First-principles data

Calculations on MoW₃Se₈ (Pmm2) (P = 6 GPa) with PBE0 yield a calculated minimum direct band gap of 2.031 eV.
Calculations on cubic aluminum antimonide with GW (G0W0@PBE) yield a calculated minimum direct band gap of 2.027 eV. In experiments on it, the smallest direct gap is 2.21 eV (298 K).
With WC, we obtain for HZO (R-3m) a calculated minimum direct band gap of 3.588 eV.
With HSE06 hybrid DFT, we obtain for Pb4SnTe5 (R-3m) a calculated minimum direct band gap of 0.868 eV. Measurements on Pb0.8Sn0.2Te (alloy, Fm-3m) find a band gap of 0.21 eV (300 K, p-type, electrolyte contact, near-surface region, capacitance-voltage extrapolation).
With HSE06@PBE, we obtain for RbO (P-62m) a calculated minimum direct band gap of 3.946 eV.
Calculations on aluminium tantalate (Cmc2₁) (P = 10 GPa) with HSE06@PBE yield a calculated minimum direct band gap of 4.849 eV.
With GGA-PBE, we obtain for InSc₂YN₄ (I-4m2) ((001)-plane biaxial strain: -1%) a calculated minimum direct band gap of 0.767 eV.
Calculations on a freestanding sheet of MoW₂Te₂SSe₃ (under an in-plane biaxial strain of -1.5%) with HSE06@PBE yield a calculated minimum direct band gap of 1.975 eV.